DFT results

orthorhombic Ti6Pd5Cu (Immm) | DFT (r2SCAN) | V_zz at the Cu nucleus: -1.45 ×10²¹ V/m² | asymmetry parameter η of the Cu EFG tensor: 0.36 | abs(C_Q) for Cu: 7.69 MHz | max. NQR freq. (Cu): 3.92 MHz
tetragonal La2Pt4AgSn3 (P-4m2) | DFT (r2SCAN) | λ_dip (reflectance): 430 nm | reflectivity at the bottom of the spectral dip: 38 %